Calculations on NiLa2Te [R-3m, #166] with GGA-PBEsol yield a second-order elastic constant C13 of 44.52 GPa, a second-order elastic constant C33 of 108.1 GPa, a second-order elastic constant C44 of 13.27 GPa, a Voigt-Reuss-Hill Poisson ratio ν_VRH of 0.363, a v_L (polycrystal) of 3.492 km s⁻¹ and a polycrystalline shear wave velocity of 1.619 km s⁻¹.

With SevenNet-0+D3(BJ) (machine-learned potential), we obtain for InAl2As2Bi [Pm, #6] a ΔE_f of -0.16 eV atom⁻¹.

Calculations on Zr2NS [P63/mmc, #194] with r²SCAN yield a N(E) within ~0.2 eV of E_F of 0.385 states/eV per atom.

Calculations on ZrCu4S4 [I-42m, #121] (biaxially strained by +1.6% in the (110) plane) with r2SCAN+D3(BJ) yield a volume of 18.3 Å³ per atom.

Calculations on AlGa3AsSb3 [Cm, #8] with MACE-MPA-0 (machine-learned potential) yield a G_H of 26.51 GPa, a Young's modulus E in the Hill approximation of 67.77 GPa, a Voigt-Reuss-Hill Poisson ratio ν_VRH of 0.278, a H_V (empirical estimate) of 4.003 GPa, a v_L (polycrystal) of 4.164 km s⁻¹ and a polycrystalline shear wave velocity of 2.308 km s⁻¹.

With HSE12+SOC, we obtain for V3TaHf2N6 [R32, #155] (with the lattice vectors of Hf2TaNb3N6) a N(E) within ~0.4 eV of E_F of 0.321 states/eV per atom.

With GGA-PBEsol, we obtain for GaB3N4 [P-43m, #215] a direction-averaged hole mass m_h (harmonic mean) of 0.681 m0, a G_H of 239.9 GPa, a Young's modulus E in the Hill approximation of 574.2 GPa, a maximum phonon frequency at Γ (simulation cell) of 1012 cm⁻¹, an energy of mixing ΔE_mix (reference states: GaN and BN, both in space group F-43m) of 327.6 meV atom⁻¹ and a Voigt-Reuss-Hill Poisson ratio ν_VRH of 0.197.

Calculations on Ba2TlRbBr6 [R3, #146] (with the lattice vectors of KTlBa2Br6) with SOGGA11-X yield a calculated E_gap of 6.56 eV.

Calculations on WPt2Cu [P4/mmm] with GGA-PBEsol yield a N(E) within ~0.2 eV of E_F of 0.460 states/eV per atom, a mean Fermi velocity ⟨v_F⟩ of 5.510 10⁵ m/s, a G_H of 120.3 GPa, a Young's modulus E in the Hill approximation of 312.4 GPa, a second-order elastic constant C11 of 462.9 GPa and a second-order elastic constant C12 of 123.7 GPa.

With HSE06, we obtain for HgZnBe2S4 [P-42m, #111] (+1% biaxial strain in (001), no Poisson relaxation) a calculated E_gap of 2.94 eV.

Calculations on SnRbAs [P3m1, #156] with GGA-PBEsol yield a volume of 32.8 Å³ per atom.

Calculations on GaInNa2S4 [I-4, #82] with r²SCAN (remark: without LO-TO splitting) yield a highest phonon wavenumber at q = 0 (without LO–TO splitting) of 356 cm⁻¹.

Calculations on defect chalcopyrite manganese gallium sulfide with HSE06 yield a largest atomic spin magnetic moment of 4.482 Bohr magnetons.

With GGA-PBEsol, we obtain for GaPbTlCl6 [P3, #143] (remark: without LO-TO splitting) a highest phonon wavenumber at q = 0 (without LO–TO splitting) of 282 cm⁻¹.

With RS-DDH, we obtain for InS (indium(II) sulfide) [Pnnm, #58] (biaxially strained by +1% in the (100) plane) a calculated E_gap of 2.00 eV. As measured, unstrained InS (orthorhombic, Pnnm) has a band gap of 2.07 eV (4.2 K).

With HSE06, we obtain for chalcopyrite copper gallium ditelluride a softest optical mode frequency at q = 0 (negative if unstable) of 57.72 cm⁻¹.

Calculations on Al5InN6 [P31m, #157] with r2SCAN+D3(BJ) yield a calculated E_gap of 3.67 eV.

With HSE12+SOC, we obtain for ZnRh2Mo [P4/mmm, #123] a softest optical mode frequency at q = 0 (negative if unstable) of 137.3 cm⁻¹.

Calculations on MoTi4HfN6 [P4/mmm, #123] with PET-OMAD-S (machine-learned potential) (remark: without LO-TO splitting) yield a highest phonon wavenumber at q = 0 (without LO–TO splitting) of 623 cm⁻¹.

Calculations on Pt3NiW [Cm, #8] with EAM (force field) yield a bulk modulus B of 234 GPa.

Calculations on Ge2TeSe4S2 [C2, #5] (with the lattice vectors of Sn2TeSe4S2) with r2SCAN+rVV10 yield a mean nearest-neighbour distance of 2.553 Å and a ⟨d⟩ from the Ge site to its 6 NNs of 2.572 Å.

Calculations on SnAu2Sb [R-3m, #166] with LDA yield a ΔE_f of -0.11 eV atom⁻¹.

With GGA-PBEsol, we obtain for Rh2CdLi3 [Cmmm] a ΔE_f of -0.16 eV atom⁻¹.

With GGA-PBEsol, we obtain for KScF4 [P4/mmm, #123] (with the lattice vectors of ScAgF4) a softest optical mode frequency at q = 0 (negative if unstable) of 154.1 cm⁻¹, a relative permittivity ε_r (electronic contribution, averaged over directions) of 2.559, a long-wavelength index of refraction (isotropic average) of 1.600 and a birefringence (n_e − n_o) of -0.062.

Calculations on CdHg3SeTe3 [Pmm2, #25] with r²SCAN (remark: without LO-TO splitting) yield a highest phonon wavenumber at q = 0 (without LO–TO splitting) of 156 cm⁻¹.

Calculations on SnCu2SiO6 [Pmm2, #25] with PBEsol+DMFT (remark: not the ground state) yield a maximum long-time d-shell magnetic moment in the paramagnetic phase of 0.868 Bohr magnetons and a maximum instantaneous local moment of a d shell of 0.944 Bohr magnetons.

Calculations on AlLaSeS [Pm, #6] (biaxially strained by -0.8% in the (001) plane) with LDA yield a volume of 22.3 Å³ per atom.

With HSE06, we obtain for Zr2InAl [P4/mmm] (+1% biaxial strain in the (100) plane) a softest optical mode frequency at q = 0 (negative if unstable) of 96.58 cm⁻¹.

Calculations on HgZnSeS [Cc] (-2.4% uniaxial strain along [010]) with HSE06 yield a lattice parameter a of 8.230 Å, a b of 8.032 Å, a c-axis length of 7.110 Å, a calculated density of 6.490 g cm⁻³, a mean nearest-neighbour distance of 2.428 Å and a d_min(Hg–first shell) of 2.556 Å.

With HSE06, we obtain for CdZn3Mg2Se4Te2 [Cm, #8] a volume of 27.3 Å³ per atom.

Calculations on Al2ZnAgBa [Imm2, #44] with AM05 yield a ΔE_f of -0.18 eV atom⁻¹.

With AM05, we obtain for GeSi7C2 [R3m, #160] (-3% biaxial strain in (0001), no Poisson relaxation) a N(E) within ~0.2 eV of E_F of 0.164 states/eV per atom.